tBuNH2 adsorbed on bare Ge(100), with buckled dimers (p(2×2)), coverage 0.78 per nm², intact by r2SCAN+rVV10 → shortest bond from adsorbate N to surface Ge 2.11 Å, largest C-N bond length change, adsorbed minus free molecule 0.035 Å